Calculated properties

[hybrid DFT (HSE06)] CuAlS2 (P-4m2), (112) surface, ending in CuAlS2 over CuAlS2, from the bulk band edges: electron affinity = 3.4 eV
[DFT (r2SCAN)] BiO₂ (C2/c), (20-1) facet, terminated by half a layer of Bi, with 2 O beneath, from the bulk band edges: electron affinity = 4.4 eV
[hybrid DFT (HSE06)] Ba₃Y₄O₉ (R32), (10-11) facet, O-terminated, with O and Ba beneath, from the bulk band edges: electron affinity = 0.6 eV
[DFT (r2SCAN)] LiPN₂ (I-42d), (001) facet, terminated by half a layer of N, with LiP beneath, from the bulk band edges: electron affinity = 2.3 eV
[hybrid DFT (HSE06)] Cu₂CdSnTe₃S (Cm), (11-1) facet, terminated by half a layer of Cd, with Te beneath, from the bulk band edges: electron affinity = 3.9 eV
[r2SCAN+rVV10] Mg2CdSe3 (Cc), (010) surface, ending in MgCdSe2 over Mg2Se2, from the bulk band edges: electron affinity = 4.0 eV
[r2SCAN+rVV10] Tl₅Se₂I (I4/mcm), (101) facet, terminated by half a layer of Tl, with Se beneath, from the bulk band edges: electron affinity = 3.2 eV
[hybrid DFT (HSE06)] Sr₂SnO₄ (Cmce), (110) facet, O-terminated, with O and Sr beneath, from the bulk band edges: electron affinity = 2.0 eV
[hybrid DFT (HSE06)] half-Heusler YNiSb, (110) facet, YNiSb-terminated, with YNiSb beneath, from the bulk band edges: electron affinity = 3.2 eV
[r2SCAN+rVV10] C5H6O6U (P21/c), (10-1) surface, ending in half a plane of O over H (out of HCO2), O (out of UH2C3O2), half a plane of H, UH2C3O (out of UH2C3O2), CO, CO2 (out of HCO2), H, half a plane of O and H, from the bulk band edges: electron affinity = 5.0 eV
[DFT (r2SCAN)] PbFCl-type LaSF, (111) facet, La-terminated, with S beneath, from the bulk band edges: electron affinity = 2.8 eV
[hybrid DFT (HSE06)] MgSnAsP (Cc), (001) surface, ending in half a plane of AsP over MgSn, from the bulk band edges: electron affinity = 4.0 eV
[r2SCAN+U] MnP₂O₆ (C2/c), (11-1) facet, terminated by O (out of P₂O₂), with P (out of PO), O (out of MnO), O, O and 2 O beneath, from the bulk band edges: electron affinity = 3.7 eV
[hybrid DFT (HSE06)] Sr2FeRuO6 (C2/m), (20-1) surface, ending in half a plane of Fe over O, from the bulk band edges: electron affinity = 2.6 eV
[r2SCAN+rVV10] CsBrF (I4/mmm), (001) surface, ending in F over Cs, from the bulk band edges: electron affinity = 2.6 eV
[hybrid DFT (HSE06)] K₂VO₂F₃ (Pnma), (100) facet, terminated by half a layer of F, with KF beneath, from the bulk band edges: electron affinity = 2.4 eV
[r2SCAN+rVV10] C₂₄H₁₈CuN₂O₈ (P-1), (101) facet, terminated by NH (out of C₅O₂NH₄), with C (out of C₃OH), H (out of OH₂) and C beneath, from the bulk band edges: electron affinity = 4.0 eV
[hybrid DFT (HSE06)] Mg2PdO4 (Cmmm), (010) surface, ending in PdO2 over O, from the bulk band edges: electron affinity = 4.6 eV
[DFT (r2SCAN)] MgBeSi₂P₄ (I-4), (110) facet, P-terminated, with BeSi beneath, from the bulk band edges: electron affinity = 4.5 eV
[DFT (r2SCAN)] CaC₂ (I4/mmm), (310) facet, CaC₂-terminated, with CaC₂ beneath, from the bulk band edges: electron affinity = 3.7 eV
[hybrid DFT (HSE06)] VOF₃ (P2₁/c), (100) facet, F-terminated, with O beneath, from the bulk band edges: electron affinity = 5.8 eV
[r2SCAN+rVV10] Sr3Mg2Cu2Sb4 (P-3m1), (10-10) surface, ending in half a plane of Sr over MgCuSb2, from the bulk band edges: electron affinity = 1.8 eV
[DFT (r2SCAN)] Sr₃MoO₆ (P2₁/c), (010) facet, O-terminated, with O and SrO beneath, from the bulk band edges: electron affinity = 3.3 eV
[hybrid DFT (HSE06)] Pb₃ZrTi₂O₉ (Pmm2), (110) facet, terminated by half a layer of O, with PbTiO, 2 O and PbZrO beneath, from the bulk band edges: electron affinity = 3.1 eV
[DFT (r2SCAN)] AgAuS₄ (P2/c), (010) facet, Ag-terminated, with 2 S beneath, from the bulk band edges: electron affinity = 4.5 eV
[DFT (r2SCAN)] rhombohedral BaTiO₃, (10-10) facet, terminated by half a layer of O, with BaTiO beneath, from the bulk band edges: electron affinity = 3.4 eV [experimental value: BaTiO3 (phase not stated): electron affinity = 3.82 eV (conduction band minimum relative to vacuum)]
[DFT (r2SCAN)] NaHgPO₄ (Cmcm), (010) facet, terminated by half a layer of O, with Hg beneath, from the bulk band edges: electron affinity = 4.8 eV
[hybrid DFT (HSE06)] BaAu₂GeS₄ (C222₁), (001) facet, terminated by half a layer of Ba, with S beneath, from the bulk band edges: electron affinity = 2.4 eV
[hybrid DFT (HSE06)] TiV2O4 (Fd-3m), (311) surface, ending in 4 O over Ti, 3 V, Ti, 4 O and V, from the bulk band edges: electron affinity = 2.2 eV
[DFT (r2SCAN)] SnS₂ (Fd-3m), (210) facet, terminated by 0.5 S (out of SnS₂), with SnS₁.₅ (out of SnS₂) and SnS₂ beneath, from the bulk band edges: electron affinity = 5.0 eV [experimental value: SnS2 (P-3m1): electron affinity = 4.24 eV]
[hybrid DFT (HSE06)] Sr₆TiO₈ (Fm-3m), (100) facet, O-terminated, with Sr₄O₂ beneath, from the bulk band edges: electron affinity = -0.2 eV
[r2SCAN+U] CaNiCoF₆ (P4₂nm), (100) facet, terminated by 2 F, with F beneath, from the bulk band edges: electron affinity = 3.6 eV